| Crystal | Space group | Method | Remark | Formation energy from the elements [eV atom⁻¹] |
|---|---|---|---|---|
| orthorhombic ordered Ba0.75Ca0.25Te | Cmmm | mBEEF | - | -1.98 |
| cubic AuMgCuZn intermetallic | F-43m | PET-OMat-S (machine-learned potential) | - | -0.24 |
| Ti4TaNbMo6 | Cm | PET-OMat-S (machine-learned potential) | - | -0.11 |
| Cs2SeF4Cl2 | I4/m | SG4 | doubtful: it includes the strain energy of another functional's geometry | -1.89 |
| monoclinic WTlOI2Br2 | C2/m | r2SCAN | doubtful: it includes the strain energy of another functional's geometry | -1.01 |
| rhombohedral Au3SbSeTe3 | R3m | r2SCAN+D3(BJ) | - | 0.07 |
| tetragonal ordered Ba0.25Ca0.75S | P4/mmm | SevenNet-l3i5+D3(BJ) (machine-learned potential) | - | -2.22 |
| monoclinic Zr2TaSe4Te2 | C2/m | PBEsol | - | -0.99 |
| VW2CN2 | Amm2 | r2SCAN | - | -0.50 |
| rhombohedral B5P2As2Sb | R3m | MACE-MPA-0 (machine-learned potential) | - | 0.00 |
| NaP3 | R-3m | r2SCAN+D3(BJ) | doubtful: it includes the strain energy of another functional's geometry | 0.24 |
| rhombohedral ordered Hg0.8Zn0.2Se0.4Te0.6 | R3m | r2SCAN | - | -0.27 |
| TaTiW6 | Cmmm | r2SCAN-L | doubtful: it includes the strain energy of another functional's geometry | -0.06 |
| tetragonal MgCu2GeTe4 | I-42m | r2SCAN | - | -0.34 |
| LiCaAs | P4/nmm | WC | - | -0.75 |
| HfTiAl4 | F-43m | PBEsol | - | -0.38 |